With r2SCAN ΔSCF on r2SCAN+rVV10 geometries, we obtain for a surface O atom (bonded to 3 Zn, and to Zn of the adsorbate; level with the adsorbate-free surface's top heavy atom) beside the adsorbed product of the step O-H* + ZnMe2 → O-ZnMe* + CH4 on hydroxylated wurtzite ZnO(0001) (5.6 bridging OH/nm²) (0.92 nm⁻² coverage) (remark: its lab check passed, but had no case like this; the slab has an unscreened polarization field; the product may have lower forms) an O 1s final-state shift vs. the substrate line of -0.05 eV.